Calculated properties

- CsAu(IO3)4 (space group C2): DFT-r2SCAN formation energy per atom -0.5 eV atom⁻¹
- Cr1 Cu1 O6 Sb1 (space group P4_2nm): r2SCAN+U formation energy per atom -1.4 eV atom⁻¹
- barium palladium antimonide (BaPd2Sb2) (space group I4/mmm): r2SCAN+rVV10 formation energy per atom -0.9 eV atom⁻¹
- Ba8Rh3Au (space group R-3m): r2SCAN+rVV10 formation energy per atom -0.3 eV atom⁻¹
- C10H18MnN2O8 (space group P21/c): r2SCAN+rVV10 formation energy per atom -0.6 eV atom⁻¹
- Co2CuAl3 (space group P4/mmm): DFT-r2SCAN formation energy per atom -0.4 eV atom⁻¹
- Hg(CF3SO3)2·2H2O (space group P-1): r2SCAN+rVV10 formation energy per atom -1.3 eV atom⁻¹
- potassium platinum fluoride (K6PtF12) (space group R-3): DFT-r2SCAN formation energy per atom -2.3 eV atom⁻¹
- sodium calcium osmium oxide (NaCa2OsO6) (space group P2_1/c): DFT-r2SCAN formation energy per atom -2.2 eV atom⁻¹
- potassium barium uranium oxide (KBa4U3O12) (space group Im-3m): r2SCAN+U formation energy per atom -3.3 eV atom⁻¹
- Ca-Cu-Zn compound Ca5Cu2Zn (space group I4/mcm): DFT-r2SCAN formation energy per atom -0.1 eV atom⁻¹
- Ti-Nb-Ru compound TiNbRu (space group Cmcm): DFT-r2SCAN formation energy per atom -0.5 eV atom⁻¹
- HgZr(AsO4)2 (space group C2/m): DFT-r2SCAN formation energy per atom -1.8 eV atom⁻¹
- Li-Sr compound Li2Sr3 (space group P4_2/mnm): DFT-r2SCAN formation energy per atom 0.0 eV atom⁻¹
- calcium lanthanum iron oxide (CaLa2Fe3O9) (space group Pnma): r2SCAN+U formation energy per atom -2.6 eV atom⁻¹
- Ti-Ru compound Ti2Ru (space group I4/mmm): DFT-r2SCAN formation energy per atom -0.6 eV atom⁻¹
- Y2CoNi (space group P21/m): DFT-r2SCAN formation energy per atom -0.2 eV atom⁻¹
- cesium lanthanum erbium telluride (Cs3La2ErTe6) (space group C2/m): r2SCAN+rVV10 formation energy per atom -1.7 eV atom⁻¹
- Ni-Pt-Cu compound Ni6PtCu5 (space group Immm): DFT-r2SCAN formation energy per atom 0.0 eV atom⁻¹
- ordered Hf0.5Ti1.5C (space group P-3m1): DFT-r2SCAN formation energy per atom -0.7 eV atom⁻¹
- Cs1 I2 K5 O2 (space group Cmmm): r2SCAN+rVV10 formation energy per atom -1.4 eV atom⁻¹
- calcium bismuth sulfide (CaBi2S4) (space group Pnma): r2SCAN+rVV10 formation energy per atom -1.0 eV atom⁻¹
- Er2 O14 S1 Te4 (space group P-1): DFT-r2SCAN formation energy per atom -1.9 eV atom⁻¹
- La-Ru-Ga compound La3Ru2Ga9 (space group Immm): DFT-r2SCAN formation energy per atom -0.6 eV atom⁻¹